Calculated properties

ScSb, (001) film, about 12 Å thick, with Lu for the outermost Sc by PBEsol => workfunction 4.26 eV
Pt$_2$Si$_3$(0001) surface (#194), 18.2-Å-thick slab by r2SCAN => workfunction 4.31 eV
MnP-type PdSi (Pnma), (010) surface, 6.9 Å film by PBEsol => workfunction 4.66 eV
PtNiAl$_2$(100) surface (#31), 6.2-Å-thick slab by PBEsol => workfunction 4.76 eV
ordered Hf$_{0.5}$Zr$_{0.5}$C(110) surface (#123), 9.3-Å-thick slab by PBEsol => workfunction 4.10 eV
Lu4IrCuZn2 (R-3m), (10-10) surface, 6.9 Å film by r²SCAN+D3(BJ) => workfunction 3.39 eV
B1 tantalum carbide(110) surface, 7.9-Å-thick slab by PBEsol => workfunction 4.11 eV [lab value: TaC (Fm-3m): work function = 3.8 eV]
AuIn$_2$, (111) slab, ~11 Å thick, outermost In replaced by Al by LDA => workfunction 4.48 eV
PdNi$_5$, (100) slab, slab thickness ca. 8 Å, Miller indices {110} in the underlying cubic lattice, Pt substitution at the outermost Ni positions by PBE+rVV10L => workfunction 5.47 eV
AuGa$_2$, (111) slab, ~7 Å thick, outermost Ga replaced by Al by PBEsol+SOC => workfunction 4.24 eV
ZrTi2N3 (P-3m1), (10-10) surface, 8.0 Å film by BLYP => workfunction 3.23 eV
Pd$_2$Au$_3$Ag(100) surface (#12), 9.3-Å-thick slab by LDA (remark: doubtful) => workfunction 5.56 eV
WP2 (Cmc21), (010) surface, 5.6 Å film by revPBE => workfunction 4.91 eV
MnFePdNi(100) surface (#40), 8.6-Å-thick slab by PBE => workfunction 4.51 eV
CSi$_4$(010) surface (#12), 5.2-Å-thick slab by PBE => workfunction 4.46 eV
rock-salt tin selenide(110) surface, 6.3-Å-thick slab by HSE03 => workfunction 4.20 eV [lab value: SnSe (Pnma): work function = 3.9 eV]